First-principles data

orthorhombic In4GaP5 (Imm2, no. 44), -1.5% uniaxial strain along [001]; PBE; hole mass (harmonic mean over directions) 0.110 m_e; energy relative to the unstrained cell 0.812 meV/atom; uniaxial stress, positive in tension -0.897 GPa
orthorhombic Cu6AlGe (Pmm2, no. 25); r²SCAN+D3(BJ) (remark: doubtful: it includes the strain energy of another functional's geometry); formation energy -0.10 eV/atom
tetragonal SiZrN2 (P4/mmm, no. 123); rev-vdW-DF2 (remark: without LO-TO splitting); highest zone-center phonon frequency 509 cm-1
trigonal Mg2CdZn3O6 (P3m1, no. 156), +1% biaxial strain in the (11-20) plane; HSE06@PBE; calculated smallest direct gap 2.702 eV
rhombohedral InWO2 (R-3m, no. 166); LDA (remark: doubtful); mean Fermi velocity 6.548 10⁵ m/s
cubic Pd3Li (Pm-3m, no. 221); PBE; elastic constant C44 61.21 GPa; Poisson's ratio (Hill average) 0.348; longitudinal speed of sound in a polycrystal 4.366 km/s; transverse speed of sound in a polycrystal 2.106 km/s; elastic Debye temperature 288.4 K
tetragonal perovskite BaTiO3, -1% biaxial strain in the (110) plane; MACE-MPA-0+D3(BJ) (machine-learned potential); energy relative to the unstrained cell 2.351 meV/atom; mean in-plane stress, positive in tension -2.951 GPa
tetragonal Sc3In2N5 (I4/mmm, no. 139), -1% biaxial strain in the (001) plane; PBEsol; calculated band gap 0.17 eV